| crystal | symmetry | system | functional | result | experiment |
|---|---|---|---|---|---|
| Co<sub>2</sub>O<sub>6</sub>SbZn | P1, No. 1 | 121Sb Mössbauer effect | r2SCAN | chemical isomer shift of antimony with respect to InSb 7.15 mm/s; Sb Mössbauer quadrupole coupling constant e²qQ -2.39 mm/s; zz component of the Sb electric-field-gradient tensor in its principal axis system 5.44 ×10²¹ V/m²; EFG asymmetry parameter η at the Sb site 0.34 | - |
| Pd2Cu5Au | I4/mmm | - | r2SCAN | K<sub>0</sub> 167 GPa | - |
| F<sub>6</sub>K<sub>2</sub>MoTl | P2<sub>1</sub>/c, No. 14 | - | r²SCAN+U | depth of the other spin channel's band edge below the valence band maximum 1.74 eV; CBM offset between the two spin channels 0.13 eV | - |
| BaSn4Bi2 | C2/m | - | r²SCAN+rVV10 | DOS(E<sub>F</sub>) 0.39 per eV per atom | - |
| Ba<sub>2</sub>CuO<sub>6</sub>U | I4/mmm, No. 139 | - | r2SCAN | formation enthalpy -2.83 eV per atom | - |
| rhabdophane-type yttrium orthophosphate | - | - | r²SCAN shifted to the HSE06 gap | real part of the refractive index at 589 nm with the electric field perpendicular to c 1.64; n (E ∥ c, λ = 589 nm) 1.69 | YPO4 (xenotime, I41/amd): refractive index = 1.721 (at 589 nm, in the basal plane, natural mineral), refractive index = 1.816 (at 589 nm, along c) |
| CuRu<sub>3</sub>Zr<sub>4</sub> | Pmmm, No. 47 | - | r2SCAN | partial DOS of Zr 4d states at E<sub>F</sub> per eV and Zr atom 0.53; partial DOS of Ru 4d states at E<sub>F</sub> per eV and Ru atom 0.24; partial DOS of Cu 3d states at E<sub>F</sub> per eV and Cu atom 0.21 | - |
| AgGe<sub>4</sub>Te<sub>5</sub> | I4/mmm, No. 139 | - | r²SCAN+rVV10 | Ge–Te nearest-neighbor distance 2.89 Å; Ag–Te nearest-neighbor distance 2.94 Å | - |